Simulation summary

| Formula | System | Functional | Remark | Result |
|---|---|---|---|---|
| amorphous Si3N4 surface carrying 4.3 × 10¹⁴ NH2/cm² and 4.3 × 10¹⁴ NH/cm² | band of the bend of NH bonded to two Si (mixed with the rock of CH3 bonded to N; antisymmetric Si-N stretch of NH bonded to two Si; one mode per cell) at the reacting site after the step N-H* + Hf(NMe2)4 → N-Hf(NMe2)3* + HNMe2, A_cell = 1.2 nm² | PBEsol | not checked against measurements; one small patch, and a learned potential made the glass; the product may have lower forms; rough, from few k-points | total in-plane IR intensity per cell (both components added) 42 km/mol |
| NH3* → NH2* + H* on I-precovered Al/Co-terminated CoAl(110) (3.3 I/nm²) | lateral cell area: 0.91 nm² | r2SCAN+rVV10//rev-vdW-DF2 | the same calculation in rev-vdW-DF2 missed its lab check on clean surfaces' barriers; any barrier to entering the layer is left out; the slab's lower magnetic state isn't used | ETS − E(gas-phase reactant) -0.35 eV |
| alpha-cristobalite SiO2 (101) surface, single silanol coverage 4.9 /nm² | reaction O-Fe(C5H5)* + H2O + H2O → O-Fe(OH)* + CpH + H2O (co-reactant's ligand exchange; following O-H* + FeCp2 → O-Fe(C5H5)* + CpH; the grafted Fe is bonded to one O and one OH of the surface), lateral cell area of 1.63 nm² | r2SCAN+rVV10 | - | Fe–O distance for the bond formed in the reaction, in the product 1.84 angstrom |
| Sn_Ga substitutional defect near the amorphous SiO2–amorphous InGaZnO4 interface, model 2 | 3.5 Å into the amorphous InGaZnO4 from interface 1, at a site bonded to 4 O, Fermi level at the VBM of amorphous InGaZnO4, against grey Sn and α-Ga | r²SCAN | one site in one model; not checked against measurements | formation energy, charge state +1 0.17 eV |